DFT results

| compound | symmetry | system | theory | remark | smallest-magnitude principal value of the ¹³C hyperfine tensor [MHz] | principal ¹³C hyperfine coupling constant of intermediate magnitude [MHz] | principal ¹³C hyperfine coupling constant of largest magnitude [MHz] | core polarisation term of the ¹³C isotropic HFCC [MHz] |
|---|---|---|---|---|---|---|---|---|
| cubic diamond (C) | - | substitutional B next to substitutional Ge (B(C)–Ge(C)), charge 0, spin 1/2, about C3v symmetry, nucleus: C with 3 C at 1.51 to 1.52 Å and 1 Ge at 1.78 Å, 2.97 Å from the atom with the most spin, mean of 3 alike | HSE | - | 0.58 | 0.65 | 12.5 | -3.73 |
| 4H-SiC | P63mc | Cl substitutional on C next to a P substitutional on C (Cl(C)–P(C)), 4H polytype, charge -1, spin 1/2, on the hexagonal site of C and the quasi-cubic site of C, about C1 symmetry, nucleus: C with 4 Si at 1.84 to 1.89 Å, 1.84 Å from the atom with the most spin | HSE | probably depends on the cell's size | 20.5 | 20.8 | 26.4 | -0.45 |